Simulation summary

When CrPd₈ [No. 139] (ferromagnetic configuration) is calculated with LDA, the magnetic moment is 0.25 μB/atom.

When Al₅Co₂IrNi₂ [No. 160] is calculated with HSEsol, the magnetic moment is 0.28 μB/atom.

When CoCu₇ [No. 10] is calculated with PBEsol, the magnetic moment is 0.16 μB/atom.

When AlCeMg₃Ni [No. 63] is calculated with PBEsol, the magnetic moment is 0.12 μB/atom.

When CaCo₅ [No. 191] is calculated with PBEsol, the magnetic moment is 1.29 μB/atom.

When Mn3Ir [I4/mmm] (+2.4% biaxial strain in the (001) plane) is calculated with SOGGA11, the magnetic moment is 0.21 μB/atom.

When AgIn₂MnTe₄ [No. 121] (-1.5% biaxial strain parallel to (001)) is calculated with LDA, the magnetic moment is 0.52 μB/atom.

When Co2PtPd [P4/mmm] (-1% uniaxial strain along [001]) is calculated with HSE06, the magnetic moment is 1.24 μB/atom.

We ran PBEsol on Co₃Cu₃Sn₂ [No. 47] and found that its magnetic moment is 0.14 μB/atom.

We ran HSE06 on CrMoO₈Sm₂ [No. 119] (+4.5% strain along [001], no Poisson relaxation) and found that its magnetic moment is 1.00 μB/atom.

We ran r2SCAN+rVV10 on FeMn [No. 221] and found that its magnetic moment is 1.71 μB/atom.

We ran r2SCAN on FeRh₃ [No. 194] (remark: not the ground state) and found that its magnetic moment is 1.06 μB/atom.